At the r2SCAN+rVV10 on r2SCAN geometries level, interstitially incorporated Ni in amorphous Zr₂Al₂O₇ (Fermi level at the middle of the band gap) (remark: not checked against measurements; a learned potential made the glass) shows a most stable charge state of 2 e. According to HSE06 on r2SCAN geometries, Cd substituting for Ga at the Ga core of a 90° Shockley partial in GaAs (gallium arsenide) [F4̄3m] (Burgers vector 1/6⟨112⟩, line along ⟨110⟩, glide plane (111), core structure: glide set, with the double-period reconstruction, one defect per 16.0 Å of line) (remark: not checked against measurements) has a most stable charge state (at the core, Fermi level at mid-gap) of 1 e and a most stable charge state (in the bulk, Fermi level at mid-gap) of -1 e. According to r2SCAN meta-GGA, interstitially incorporated Hf in amorphous Si₃N₄ (Fermi level at the middle of the band gap) (remark: not checked against measurements; a learned potential made the glass; no lower charge was tried; the guest binds to a flaw of the glass in some cells) has a most stable charge state of 0.00 e. According to HSE06 on r2SCAN geometries, interstitially incorporated Sn in amorphous ZrO₂ (Fermi level at the middle of the band gap) (remark: not checked against measurements; a learned potential made the glass; this method may prefer other sites) has a most stable charge state of 4 e.